First-principles data

MoRe3B4 (#156) by r²SCAN → calculated band gap 0.0 eV
TaW3Si8 (#123) by r²SCAN → formation energy from the elements -0.3 eV atom⁻¹
Ca2BiMnTe4 (Imma) by r²SCAN → bulk modulus B 46 GPa
CdGe4As2 (#141) by r²SCAN → formation energy from the elements 0.0 eV atom⁻¹
Mg3VO4 (#65) by r2SCAN+U → shear modulus 127 GPa, modulus of elasticity in tension 306 GPa
TaSi2 (I4/mmm), (211) surface by PBEsol → E_surf 2.5 J m⁻²
Co2Pt3 (I4/mmm) by PBEsol → mean current spin polarization ⟨P⟩ (e-ph scattering only) 77 %, maximum current spin polarization in any direction (electron–phonon scattering only) 83 %, magnitude of the mean phonon-limited current spin polarization 77 %, phonon-limited electrical resistivity at 300 K in the lowest-resistivity direction 3.88 μΩ·cm
LiTiO(AsO4) (C2/c) by the Bethe-Salpeter equation (on r2SCAN's bands) → BSE binding energy of the lowest singlet exciton 1.005 eV, energy separation from S1 to the first bright excitonic state 0.000 meV, energy difference ΔE between the first non-dark singlet state and the lowest singlet state 0.000 meV, total oscillator strength f_tot of the first bright exciton 2.05 per nm³, f_osc (first bright exciton, optimal polarization) 6.2 per nm³, ΔEST 74.8 meV